Task: estimate the HSE06 result for triclinic AgAu3O6 (No. 1).
Answer: energy relative to the composition-weighted average of Ag2O3 and Au2O3 in their Fdd2 forms -8.256 meV atom⁻¹